First-principles data

| Crystal | Case | Theory | Remark | Result |
|---|---|---|---|---|
| •N≡Si2Ga dangling bond with an added F, near the interface of Si3N4 on polar-face Al0.25Ga0.75N | d = 1.4 Å into a-Si3N4 from the metal-polar (0001) Al0.25Ga0.75N interface (#1) | r2SCAN | one site in one model; one charge is only metastable; the glass itself may hold the carrier; a lower structure may be missing; the passivant doesn't stay bonded at the defect; the defect moves or rebonds away from this site; a nearby site is lower; a lower state of another sort isn't counted; the same calculation in HSE06 missed its lab check | transition level above valence band of Al0.25Ga0.75N (0/-1) 0.44 eV |
| N vacancy near the interface of SiO2 deposited on the polar faces of Al0.25Ga0.75N | 0.7 Å into the Al0.25Ga0.75N from interface 2, the N face, (000-1), of Al0.25Ga0.75N against SiO2, at a site bonded to 1 Al + 2 Ga + 1 Si | TASK | one site in one model; a metastable level in HSE06; the defect moves or rebonds away from this site; includes a wider rearrangement of the stack; its rebonding leaves an atom further out short of a bond; the same calculation in HSE06 missed its lab check | transition level above valence band of Al0.25Ga0.75N (+3/+2) 1.78 eV; transition level above valence band of Al0.25Ga0.75N (+2/+1) 0.37 eV |
| near-interface O_i at the Al0.25Ga0.75N(0001)/Al2O3 interface | 0.5 Å into the Al0.25Ga0.75N from interface 1, the Ga face, (0001), of Al0.25Ga0.75N against Al2O3, bonded to 1 Al + 3 Ga at charge +2, bonded to 1 Al + 2 Ga at charge -2 | HSE06 | one site in one model; includes a wider rearrangement of the stack; the defect moves or rebonds away from this site; its depth differs with its charge; this method missed its lab check | transition level above valence band of Al0.25Ga0.75N (0/-2) 3.14 eV; transition level below conduction band of Al0.25Ga0.75N (0/-2) 0.57 eV; transition level above valence band of amorphous Al2O3 (0/-2) 3.37 eV; transition level below conduction band of amorphous Al2O3 (0/-2) 2.07 eV |